Calculated properties

Within r2SCAN with spin–orbit coupling, holes in calcium metagermanate wollastonite (space group P-1) (remark: The holes are so heavy that they may hop rather than move in bands, which the calculation assumes) is found to have a thermopower S with 1e+18 carriers/cm³ at 300 K of 732 uV/K, a thermopower S with 1e+19 carriers/cm³ at 300 K of 534 uV/K, a thermopower S with 1e+20 carriers/cm³ at 300 K of 335 uV/K and a thermopower S with 1e+21 carriers/cm³ at 300 K of 135 uV/K. Within r2SCAN, ilmenite-type LN (300 K) is found to have a 50% thermal conductivity accumulation frequency at 100 nm grain size of 86 cm^-1 and a 90% thermal conductivity accumulation frequency at 100 nm grain size of 350 cm^-1. Within PBEsol+U, zircon-type gadolinium vanadate is found to have a highest polar longitudinal optical phonon frequency of 942 cm^-1. Within r2SCAN, MgPd3O6 (space group Cmmm) (at 600 K) is found to have a lattice thermal conductivity (kL) of 12 W/mK, a phonon thermal conductivity of the isotopically pure crystal of 12 W/mK, a κ_lat (grain size 100 nm) of 7.4 W/mK, a thermal diffusivity of the lattice of 3.3 mm²/s, a volumetric specific heat at constant volume of 3.46 MJ/(m³ K) and a heat-capacity-weighted relative anharmonic linewidth (% of phonon frequency) of 2.7.